amorphous In-Ga oxide (In:Ga = 1:2), Ga atom (with a share of the trapped electrons; neighbours O at 1.87, 1.89, 1.96 and 1.98 Å; nearest metal In at 2.71 Å; 1.7 Å from the defect) at an O vacancy (charge 0; the missing O was bonded to 1 In and 2 Ga; nearest metals Ga at 1.7 Å, In at 1.8 Å, Ga at 2.4 Å, Ga at 3.4 Å and Ga at 3.4 Å) | r2SCAN (remark: a learned potential made the glass; it may ionize in a larger cell) | excess s-electron population in the atomic sphere over that of the same atom in the absence of the defect 0.05
a-Ga-Zn-O (cation ratio Ga:Zn = 5:1), Ga atom (with a share of the trapped electrons; neighbours O at 1.87, 1.89 and 1.95 Å; nearest metal Ga at 2.39 Å; 4.68 Å from the defect) at interstitial H (charge -1; as a hydroxyl; nearest metals Ga at 2.4 Å, Zn at 2.5 Å, Zn at 2.5 Å, Ga at 2.6 Å and Ga at 2.7 Å) | r2SCAN (remark: a learned potential made the glass; metals trap two of the electrons; includes a lasting rearrangement of the glass) | excess s-electron population in the atomic sphere over that of the same atom in the absence of the defect 0.11
amorphous In-Ga-Zn oxide (In:Ga:Zn = 3:1:2), Ga atom (with a share of the trapped electrons; neighbours O at 1.92, 1.94 and 2.05 Å; nearest metal In at 2.87 Å; 2.45 Å from the defect) at interstitial H (charge -1; as a hydroxyl; nearest metals Ga at 2.4 Å, Ga at 2.5 Å, In at 2.6 Å, In at 2.7 Å and Zn at 3.2 Å) | r2SCAN (remark: a learned potential made the glass; it may ionize in a larger cell; metals trap two of the electrons, and in HSE06 such forms are almost never as stable as charge +1) | excess s-electron population in the atomic sphere over that of the same atom in the absence of the defect 0.19
a-Ga-Zn-O (cation ratio Ga:Zn = 1:2), Zn atom (with a share of the trapped electrons; neighbours O at 2.00, 2.18 and 2.30 Å; nearest metal Zn at 2.44 Å; 2.8 Å from the defect) at an O vacancy holding one H (charge -1; as H on metal; the missing O was bonded to 1 Ga and 3 Zn; nearest metals Ga at 1.8 Å, Zn at 2.1 Å, Zn at 2.2 Å, Zn at 2.8 Å and Zn at 3.2 Å) | r2SCAN (remark: a learned potential made the glass; metals trap two of the electrons, and in HSE06 such forms are almost never as stable as charge +1) | excess s-electron population in the atomic sphere over that of the same atom in the absence of the defect 0.14